{"formula": "amorphous InGaZnO4 of low density (5.53 g/cm³)", "case": "Zn atom (bonded to 5 O at 1.91 to 2.16 Å), defect-free, quenched sample 3", "xc": "r2SCAN meta-GGA", "remark": "such values missed their lab check; a learned potential made the glass", "electric quadrupole interaction constant C_Q(⁶⁷Zn) [MHz]": -9.0, "quadrupole asymmetry parameter η": 0.38}